Computed values

Sr6AsP2At3 [C2/m], +1% uniaxial strain along [100] by DFT-r2SCAN (remark: doubtful) → average electron effective mass 0.45 m₀
CaSi2O5 [Cmcm] by DFT-r2SCAN → average electron effective mass 0.54 m₀
Co2BiAsS2 [No. 4] by mBJ → average electron effective mass 1.94 m₀
C26H8F4N4S2 [No. 14], pressure: 1.5 GPa by DFT-r2SCAN (remark: doubtful) → average electron effective mass 1.69 m₀
ZrSiS4 [I41/a] by MGGAC → average electron effective mass 0.58 m₀
CS14 [No. 166] by r2SCAN+D3(BJ) → average electron effective mass 0.58 m₀
ScAg3As2O8 [C2/m], +1.6% biaxial strain in the (100) plane by DFT-PBEsol → average electron effective mass 0.36 m₀
Al3As2Sb [No. 157] by DFT-r2SCAN → average electron effective mass 0.15 m₀
C2H3N5O2 [No. 19] by r2SCAN+D3(BJ) (remark: doubtful) → average electron effective mass 7.73 m₀
AlNF [No. 12] by DFT-HSE06 → average electron effective mass 0.63 m₀
β-acetonitrile (C2H3N), pressure: 6 GPa by TASK → average electron effective mass 0.93 m₀
ordered W0.5Mo0.5O3, two-dimensional structure by DFT (LDA) → average electron effective mass 0.57 m₀
BeCdHgTe3 [No. 8] by DFT-PBEsol → average electron effective mass 0.07 m₀
AgPbI3 [No. 63] by DFT-r2SCAN → average electron effective mass 0.42 m₀
CsICl6 [No. 148] by PBEsol+D3(BJ) → average electron effective mass 1.06 m₀
alpha-PbO, +2% axial strain along [100] at fixed cross-section by r2SCAN+rVV10 → average electron effective mass 0.33 m₀
Lu2SSe2 [Immm], -2% uniaxial strain along [001] by mTASK → average electron effective mass 0.41 m₀
BiAlB2O6 [No. 5] by DFT (LDA) → average electron effective mass 0.84 m₀
Pb3ZrTi2O9 [No. 65], pressure: 6 GPa by vdW-DF3-opt1 → average electron effective mass 0.68 m₀
PbZn2O3 [No. 71], pressure: 10 GPa by AM05 → average electron effective mass 0.90 m₀
YS2 [No. 14] by r2SCAN-L → average electron effective mass 0.41 m₀
FrK2NbO4 [I-42m], +4.5% shear strain between [110] and [001] by DFT-r2SCAN → average electron effective mass 0.52 m₀
Ge2H6Zn [No. 14] by DFT (LDA) → average electron effective mass 0.40 m₀
Cd5HgS3Te3 [Cm], -1.6% biaxial strain in the (001) plane by HLE17 → average electron effective mass 0.14 m₀